Q: What does r²SCAN+rVV10 give for PaTlLiCl6 (space group P-31c)?
A: The mean electron mass is 38.00 m_e.

Task: estimate the r²SCAN+rVV10 result for Cd2MgCs3Cl9 (space group P-3m1).
Answer: mean electron mass 0.33 m_e

Task: estimate the r²SCAN+rVV10 result for SnPb5Se6 (space group C2/m).
Answer: mean electron mass 0.16 m_e

Q: What does r²SCAN+U give for PuNiHgO6 (space group C2/c)?
A: The mean electron mass is 11.00 m_e.